Computed values

Lu2SbTe (space group C2/m) was studied in r2SCAN+D3(BJ)-ATM, where its average DOS within approximately ±0.4 eV of the Fermi level equals 0.365 states/eV per atom.